Calculated properties

Ga$_{3}$Tl$_{3}$S$_{3}$Te$_{2}$Se (P31m) was studied in rVV10, where its modulus of rigidity (Hill average) equals 11.41 GPa, its Hill-averaged Young's modulus equals 29.95 GPa, its C11 equals 51.93 GPa, its C12 equals 16.36 GPa and its C13 equals 19.35 GPa. Within DFT-PBEsol, ordered Mg$_{0.25}$Zn$_{0.75}$S$_{0.75}$Te$_{0.25}$ (Amm2) is found to have a bulk modulus of 64 GPa. Within PET-OMAD-S+D3(BJ) (machine-learned potential), TiGeO4 (I-4m2) is found to have a V/N of 10.9 Å³ per atom. Within DFT-PBEsol, ScPOTeSe$_{2}$ (P1) (in the AlPOTeSe$_{2}$ lattice) (remark: doubtful) is found to have a static ε$_{r}$ of 13.8. Experimentally, Nb2BaO6 (orthorhombic) has a static permittivity of 30 (ceramic, microwave frequency). Within DFT-PBEsol, Nb$_{2}$BaO$_{6}$ (Pbam) is found to have a static ε$_{r}$ of 81.3. AgHf$_{5}$ (P4/mmm) was studied in DFT-HSE06, where its electronic DOS in a window of about ±0.2 eV centered on the Fermi energy equals 0.728 states/eV per atom, its modulus of rigidity (Hill average) equals 60.01 GPa, its Hill-averaged Young's modulus equals 151.7 GPa, its C11 equals 195.9 GPa, its C12 equals 41.47 GPa and its C13 equals 82.67 GPa. Zr3N2 (R-3c) was studied in HSE12, where its V/N equals 14.2 Å³ per atom. RaNa$_{4}$P$_{2}$ (R$\bar{3}$m) (uniaxial strain ∥ [1$\bar{1}$00]: -1%) was studied in PET-MAD-S 1.6+D3(BJ) (machine-learned potential), where its lowest q = 0 optical phonon frequency ν$_{opt}$ (minus sign if imaginary) equals 42.37 cm⁻¹. Zn$_{3}$CaMgO$_{5}$ (Imm2) was studied in DFT-HSE06, where its calculated smallest valence-to-conduction band gap at the same k-point equals 3.157 eV. Pb$_{3}$CdSe$_{3}$Te (R3m) was studied in DFT-PBEsol, where its formation enthalpy equals -0.37 eV atom⁻¹. Within DFT-PBEsol, ZrNiF$_{6}$ (R$\bar{3}$) (remark: doubtful) is found to have a calculated band gap of 1.46 eV. Within AM05, Fe$_{2}$CaBa$_{3}$O$_{9}$ (P$\bar{3}$m1) (remark: not the ground state) is found to have a maximum local spin moment of 2.236 μB. WNa$_{3}$O$_{3}$F$_{3}$ (R3) (uniaxial strain ∥ [0001]: -1.2%) was studied in DFT (LDA), where its calculated band gap equals 4.53 eV. Within DFT-PBEsol, MgSi$_{2}$O$_{5}$ (Cmcm) is found to have a transverse acoustic velocity v$_{T}$ in polycrystalline form of 4.888 km s⁻¹ and a θ$_{D}$ from the mean sound velocity of 766.8 K. Within DFT-PBEsol, V$_{2}$Nb$_{4}$CN$_{5}$ (P3m1) (remark: without LO-TO splitting) is found to have a highest Γ-point phonon frequency of 749 cm⁻¹. GaAl7P8 (P3m1) was studied in DFT-PBEsol, where its C13 equals 44.93 GPa, its C33 equals 173.7 GPa, its C44 equals 36.37 GPa, its VRH Poisson's ratio equals 0.279, its hardness (Vickers, empirical estimate) equals 6.770 GPa and its longitudinal acoustic velocity (polycrystalline average) equals 7.543 km s⁻¹. In experiments on unstrained ZnTe (zincblende, F-43m), the static permittivity is 10.4. Within DFT-PBEsol, wurtzite ZnTe (P6$_{3}$mc) ((10$\bar{1}$0) biaxial strain, ε = +1.2%) (remark: doubtful) is found to have a static ε$_{r}$ of 11.3. Within DFT-r2SCAN, ordered Rb$_{0.5}$Na$_{0.5}$LiS (P4mm) is found to have an electron effective mass of 0.40 m₀. GaTa$_{4}$C$_{2}$P (P$\bar{6}$m2) was studied in LAK, where its electronic DOS in a window of about ±0.2 eV centered on the Fermi energy equals 0.313 states/eV per atom. marcasite-type FeSe2 (Pnnm) (at 2 GPa) was studied in DFT-PBEsol (remark: without LO-TO splitting), where its highest Γ-point phonon frequency equals 335 cm⁻¹. TaAu5 (C2/m) (+1.5% biaxial strain in the (001) plane) was studied in r2SCAN+D3(BJ)-ATM, where its V/N equals 17.6 Å³ per atom. Rh$_{2}$Ta (Cmmm) ((001) biaxial strain, ε = -1.6%) was studied in DFT-r2SCAN, where its a equals 3.849 Å, its cell length b equals 11.80 Å, its c-axis lattice parameter equals 3.868 Å, its mass per unit volume equals 14.62 g/cc, its average nearest-neighbor distance equals 2.680 Å and its min. Ta–1NN distance equals 2.652 Å. Within DFT-r2SCAN, Nb$_{3}$HfTa$_{4}$C$_{4}$ (P1) is found to have a longitudinal acoustic velocity (polycrystalline average) of 5.781 km s⁻¹, a transverse acoustic velocity v$_{T}$ in polycrystalline form of 3.178 km s⁻¹ and a θ$_{D}$ from the mean sound velocity of 435.6 K. K₄ZnSb₂ (R3̄m) (+2% biaxial strain in the (10-10) plane) was studied in DFT-HSE06 (remark: without LO-TO splitting), where its highest Γ-point phonon frequency equals 270 cm⁻¹. ScTaO4 (I41md) was studied in GW (G0W0@HSE06), where its calculated band gap equals 5.35 eV. Within r2SCAN+SOC, AuPdSrSi$_{2}$ (I$\bar{4}$m2) (ε = +2.4% along [110], all other strain components zero) is found to have an electronic DOS in a window of about ±0.2 eV centered on the Fermi energy of 0.417 states/eV per atom, a strain energy per atom of 4.488 meV atom⁻¹ and a uniaxial stress (tension positive) of 3.078 GPa. Within rVV10, ordered W$_{0.5}$Mo$_{0.5}$Te$_{2}$ (R3m) is found to have a calculated smallest valence-to-conduction band gap at the same k-point of 0.859 eV. Within rVV10, ScLiI$_{4}$ (P2/m) is found to have a V/N of 34.3 Å³ per atom. ZnSn$_{2}$Pb$_{2}$Te$_{5}$ (P3m1) was studied in DFT (LDA) (remark: doubtful: it includes the strain energy of another functional's geometry), where its formation enthalpy equals -0.27 eV atom⁻¹. MgSiPSb (I212121) was studied in DFT-PBEsol, where its lowest q = 0 optical phonon frequency ν$_{opt}$ (minus sign if imaginary) equals 69.40 cm⁻¹. PbK$_{2}$Cl$_{6}$ (P$\bar{3}$m1) was studied in PET-OMat-S (machine-learned potential), where its C11 equals 17.54 GPa, its C12 equals 9.44 GPa, its C13 equals -0.19 GPa, its C33 equals 3.56 GPa and its C44 equals -5.53 GPa. Within HISS, Ti$_{2}$HfN$_{2}$ (Immm) (pressurized to 2.5 GPa) is found to have a V/N of 12.0 Å³ per atom.